Calculated properties

## Re located at the Σ5 (001) twist grain boundary of bcc Mo, one solute atom per 0.99 nm²
DFT-PBEsol results
remark: only its sign in r2SCAN was checked against measurements
Rice-Wang change in work of separation per solute atom, solute at its most stable site on either fracture surface (negative if embrittling): 0.30 eV